Calculations on an O atom (bonded to 1 Ga and 2 Zn at 1.84 to 2.01 Å) in InGaZnO4 (amorphous, low density, 5.24 g/cm³) (quenched sample no. 2, free of defects) with r²SCAN (remark: such values missed their lab check; a learned potential made the glass) yield a quadrupole coupling C_Q of ¹⁷O of 3.85 MHz and a field-gradient asymmetry η of 0.50.